DFT results

Crystal	Space group	Case	Method	Work function [eV]
Sn₂NiAuPd	P3m1	(112̄0) slab, 8.7 Å thick layer	PBEsol	4.63